| crystal | space group | case | method | remark | result |
|---|---|---|---|---|---|
| orthorhombic Sb<sub>2</sub>Se<sub>3</sub> | - | tin-on-antimony substitution, 4c site at fractional coordinates (0.03, 0.25, 0.24), growth optimized for forming this defect | r2SCAN+rVV10 with HSE06 band edges | further charges may be stable; The perfect crystal gains by a distortion that a defect or a carrier set off in another calculation, so it is probably unstable at 0 K, and these numbers are for the undistorted form | defect formation energy ΔH<sub>D</sub>,q (q = +1, E<sub>F</sub> = E<sub>V</sub>) 1.35 eV; defect formation energy ΔH<sub>D</sub>,q (q = 0, E<sub>F</sub> = E<sub>V</sub>) 1.01 eV; defect formation energy ΔH<sub>D</sub>,q (q = -1, E<sub>F</sub> = E<sub>V</sub>) 1.34 eV |
| Ca2AuSb | Fm-3m | Sb vacancy, in the growth that favours it most | r2SCAN+rVV10 with HSE06 band edges | - | defect formation energy ΔH<sub>D</sub>,q (q = +3, E<sub>F</sub> = E<sub>V</sub>) 2.34 eV; defect formation energy ΔH<sub>D</sub>,q (q = +2, E<sub>F</sub> = E<sub>V</sub>) 1.86 eV; defect formation energy ΔH<sub>D</sub>,q (q = +1, E<sub>F</sub> = E<sub>V</sub>) 1.51 eV; defect formation energy ΔH<sub>D</sub>,q (q = 0, E<sub>F</sub> = E<sub>V</sub>) 1.58 eV |
| ordered GeSe<sub>0.5</sub>S<sub>0.5</sub> | Pmc2<sub>1</sub>, #26 | nitrogen-on-sulfur substitution, at the allowed chemical potentials that minimize its formation energy | r2SCAN+rVV10 with HSE06 band edges | further charges may be stable | defect formation energy ΔH<sub>D</sub>,q (q = +1, E<sub>F</sub> = E<sub>V</sub>) 2.42 eV; defect formation energy ΔH<sub>D</sub>,q (q = 0, E<sub>F</sub> = E<sub>V</sub>) 2.30 eV; defect formation energy ΔH<sub>D</sub>,q (q = -1, E<sub>F</sub> = E<sub>V</sub>) 2.62 eV |
| HgCd<sub>2</sub>S<sub>3</sub> | Cc, #9 | erbium-on-mercury substitution, at the allowed chemical potentials that minimize its formation energy | r2SCAN+rVV10 with HSE06 band edges | - | defect formation energy ΔH<sub>D</sub>,q (q = +1, E<sub>F</sub> = E<sub>V</sub>) -0.14 eV; defect formation energy ΔH<sub>D</sub>,q (q = 0, E<sub>F</sub> = E<sub>V</sub>) 1.37 eV |